Within G₀W₀@r2SCAN, with the vacuum from r2SCAN, the (0 1 1) surface of LaGaTe2 (space group P21/m) (remark: about 1.2 eV more on a face of like energy) is found to have an IP (G0W0) of 5.00 eV and a G0W0 electron affinity of 3.28 eV.